First-principles data

Crystal, System, Method, Remark, Nearest-neighbor distance from the molecule's Cl to surface W [Å], Nearest-neighbor distance from the molecule's Mo to surface W [Å], Elevation of the precursor's Mo above the highest non-hydrogen atom of the undisturbed layer [Å], net Bader charge on the adsorbed molecule [e]
clean tungsten (110) surface, "MoCl5 adsorbed on a full inhibitor layer of aniline (bound by aniline → C6H6N* + ½ H2; 2.7 per nm²), 1.48 nm² cell", r2SCAN+rVV10, "the inhibitors move aside, over an unknown barrier", 2.46, 2.69, -2.6, -2.01